Calculated properties

| compound | case | theory | mean length of the bonds involved in the stretch [Å] |
|---|---|---|---|
| (101) surface of α-cristobalite SiO2 with 4.9 Q³ silanols/nm² | band of the antisymmetric Si-O stretch of O bonded to two Si (one mode per cell) at the reacting site before the step O-SiMe3* + Sn(NMe2)4 → O-Sn(NMe2)3* + SiMe3(NMe2) (earlier: SiMe3(NMe2) binds at O-H and loses NMe2 as HNMe2), lateral cell size 1.6 nm² | GGA-PBEsol | 1.637 |